Computed values

We ran r²SCAN on a Ga atom (bonded to 5 O; 3.39 Å from the defect) at interstitial H (charge -1; as a hydroxyl; nearest metals Ga at 2.3 Å, Ga at 2.6 Å, In at 2.7 Å, Ga at 2.8 Å and Ga at 3.1 Å) in amorphous In-Ga oxide (In:Ga = 1:5) (remark: not checked against measurements; a learned potential made the glass; metals trap two of the electrons, and in HSE06 such forms are almost never as stable as charge +1; without the cell's charged background, about 0.2 eV higher per unit of positive charge; with the core hole its sign may differ) and found that its Ga 1s XPS binding energy shift (initial-state approximation) referenced to the mean of all Ga sites in the defect-free film is 0.09 eV and its Ga 1s BE shift (initial state only, same atom, defective minus pristine) is 0.19 eV.
When the (Li_Al + H_i) complex in AlN (aluminium nitride) (charge -1, C3v symmetry, local vibrational mode: the highest of 2, mainly a stretch of N-H) is calculated with RPBE at r²SCAN's lattice, the harmonic vibrational frequency is 3527 cm-1.
We ran r²SCAN molecular dynamics on the recoil ejection of F from the surface of F/Si(100) at a coverage of 16.9 nm⁻² (substrate initially bare with p(2×2) buckled dimers) (kick along the outward normal to the F atom, which has 1 F-Si bond to the surface and is outermost, 1.18 nm² cell at 0 K, one trajectory after a recoil of 4.419 eV, the departing fragment being the kicked atoms with any ligands that hung on them, less any that have broken away) (remark: may be off, as the trajectory didn't conserve energy well) and found that its restoring force on the departing fragment at 8.28 fs is 3.24 eV/Å, its restoring force on the departing fragment at 18.48 fs is 4.21 eV/Å, its restoring force on the departing fragment at 44.38 fs is -5.30 eV/Å, its restoring force on the departing fragment at 58.98 fs is 4.31 eV/Å, its restoring force on the departing fragment at 129.97 fs is 0.88 eV/Å and its restoring force on the departing fragment at 168.86 fs is 2.87 eV/Å.
When the (Al_Hf + Va_O) complex in m-hafnium(IV) oxide (O site type: 4 × Hf at mean 2.20 Å, spin polarization 1 μB at q = 0 and 0 μB at q = -1, metastable minimum used for q = 0) is calculated with HISS (remark: such values missed their lab check), the emission linewidth at 0 K for electron capture by the 0 charge state is 0.50 eV.
We ran r²SCAN+rVV10 on a free-standing (111) film of 10 cation layers cut from polar orthorhombic (Pca21) Hf0.5Zr0.5O2 (polar axis c, Hf and Zr in alternate planes, with 4 H2O taken up on each face and 1 × (H⁺ taken off on the positive face and H⁺ added on the negative face) per 45 Å² cell) (remark: not checked against measurements) and found that its interlayer relaxation between cation layers 1 and 2 relative to the bulk (numbered from the positive polar surface) is -0.5 %, its interlayer relaxation between cation layers 2 and 3 relative to the bulk (numbered from the positive polar surface) is -0.3 %, its interlayer relaxation between cation layers 3 and 4 relative to the bulk (numbered from the positive polar surface) is -0.1 %, its interlayer relaxation between cation layers 4 and 5 relative to the bulk (numbered from the positive polar surface) is 0.0 %, its interlayer relaxation between cation layers 5 and 6 relative to the bulk (numbered from the positive polar surface) is 0.0 % and its interlayer relaxation between cation layers 6 and 7 relative to the bulk (numbered from the positive polar surface) is 0.0 %.
When an In atom (bonded to 5 O; 3.75 Å from the defect) at an O vacancy with one H 3.0 Å away (charge +1; as H on metal; the missing O was bonded to 2 In and 2 Ga; the metals nearest to the vacant site are In at 2.2 Å, Ga at 2.4 Å, Ga at 2.4 Å, In at 2.8 Å and Ga at 3.4 Å) in amorphous In-Ga oxide (In:Ga = 1:1) is calculated with HSE06 on r²SCAN geometries (remark: such values missed their lab check, which had only other elements; a learned potential made the glass; the sign means little, as η is near 1), the C_Q(¹¹⁵In) is -287 MHz.
When the reaction H2O* + O* → 2 OH* on Hf/N-terminated HfN(100) is calculated with optB88-vdW//rev-vdW-DF2 (remark: the same calculation in rev-vdW-DF2 missed its lab check), the ETS − EIS, with the reactants adsorbed separately as the initial state is 0.26 eV.
We ran harmonic transition-state theory on optB88-vdW//rev-vdW-DF2 on the step SiH3N(CH3)2* → N(CH3)2* + SiH3* on the (100) surface of CoSi, Co/Si-terminated, precovered with 0.6 iPr-dad per nm² (1.56 nm² cell, iPr-dad: 1,4-diisopropyl-1,4-diazabutadiene) (remark: the same calculation in rev-vdW-DF2 missed its lab check on clean surfaces' barriers; it may split as it lands; only an estimate, as no saddle converged; may be too fast, as any rise to the separated fragments isn't counted) and found that its log10 kf(200 °C) in s⁻¹ is 2.9, its log10 kf(300 °C) in s⁻¹ is 4.7 and its log10 kf(400 °C) in s⁻¹ is 6.0.
We ran collision-limit rate theory on CCSD(T)//ωB97X-D3(BJ) on the gas-phase ligand exchange Al(CH3CH(CH3)O)(CH3)2 + Ga(CH3)3 → Al(CH3)3 + Ga(CH3CH(CH3)O)(CH3)2 (remark: not checked against measurements; no saddle was found, and the real rate may be far lower) and found that its upper bound on log10 k_HPL at 100 °C (k in cm³/molecule/s) is -17.9, its upper bound on log10 k_HPL at 200 °C (k in cm³/molecule/s) is -16.1, its upper bound on log10 k_HPL at 300 °C (k in cm³/molecule/s) is -15.0 and its upper bound on log10 k_HPL at 400 °C (k in cm³/molecule/s) is -14.1.
When In_Ru substitutional defect in amorphous Ru70Ta30 (mean of the per-site values) is calculated with r²SCAN (remark: not checked against measurements; a learned potential made the glass; only 2 sites gave a value; sites were chosen for an easy hop of the host's atom), the E_bind to an adjacent Ru vacancy (> 0 for attraction) is 0.67 eV and the migration energy for exchange with a neighbouring Ru vacancy is 0.19 eV.
We ran r²SCAN on Bi diffusing by the vacancy mechanism in cubic ZrN (zirconium(III) nitride) (space group No. 225) (on the Zr sublattice, in a pair with one Zr vacancy) and found that its Bader charge of Bi in the lowest-energy configuration is 1.50 e, its m_Bi, lowest-energy state is 0 μ_B, its defect-induced volume change upon relaxation, lowest-energy state is 5.7 Å³ and its nearest bismuth-nitrogen separation in the lowest-energy state is 2.27 Å.
We ran GGA-PBEsol on the B step edge (close-packed, triangular microfacet) on the (111) face of cubic Co (cobalt metal) (space group No. 225) (no reconstruction, monolayer-high, from the (331) vicinal surface with 5.0 Å wide terraces) and found that its step relaxation energy per period (unrelaxed minus relaxed) is 38 meV, its broken-bond count per step-edge repeat length (terrace contribution subtracted, neighbour cut-off 2.94 Å) is 2, its unit cell length along the step edge is 2.45 Å and its ledge height is 2.00 Å.
When Pb on Sb's site in orthorhombic Sb2Se3 (space group Pnma) (on the 4c site with 6 Se neighbours at a mean 2.95 Å) is calculated with r²SCAN+rVV10, the Q_Bader(Pb), q = +1 is 0.97 e and the Q_Bader(Pb), q = -1 is 0.93 e.
When the reaction Si-O + CH3OH → Si-OCH3 + H-O of one molecule with one Si-O bond in organosilicate glass (SiCOH) with 25% of its bridges as Si-CH2-Si (Si32C16O48H32 model) (local geometry of one 1.64 Å bond selected for low product-state energy: target Si linked to 3 O and 1 C, outgoing O to 2 Si with a bridging angle of 135°) is calculated with rev-vdW-DF2 on r²SCAN+rVV10 geometries (remark: barely checked against measurements; the glass is a bond-switching model; probably about 0.2 eV too low, to judge by coupled cluster on molecules), the transition-state energy relative to the gas-phase molecule and pristine glass is 1.07 eV and the barrier height from the molecule's lowest-energy configuration adjacent to the bond is 1.46 eV.
When an In atom (neighbours O at 2.08, 2.08, 2.11, 2.12 and 2.25 Å; nearest metal Ga at 3.17 Å; 4.44 Å from the defect) at an O vacancy with one H 3.4 Å away (charge 0; as H on metal; the missing O was bonded to 2 In and 2 Ga; the metals nearest to the vacant site are In at 2.2 Å, In at 2.3 Å, Zn at 2.4 Å, In at 2.7 Å and Ga at 3.2 Å) in amorphous In-Ga-Zn-O (In:Ga:Zn = 2:3:1) is calculated with r²SCAN (remark: not checked against measurements; a learned potential made the glass; this method's Ga and In couplings were 30 to 70% too small in two measured radicals; the isotropic part lacks core polarization; this form is never the stable one in HSE06), the isotropic hyperfine parameter a for In-115 is 130 MHz, the smallest-magnitude eigenvalue of the In-115 hyperfine matrix is 127 MHz, the ¹¹⁵In A-tensor principal value (middle by absolute value) is 128 MHz and the A_max(¹¹⁵In) (hyperfine principal value of largest magnitude) is 136 MHz.
We ran PBE0-D4//rev-vdW-DF2 on gaseous BiBr3 in the saturated vapor over solid BiBr3 (structure: layered, space group: C2/m, formula units per primitive cell: 2) (remark: the same calculation in rev-vdW-DF2 missed its lab check on differences between like compounds; melting and decomposition are ignored) and found that its yi at T_sat(1 Torr) is 1.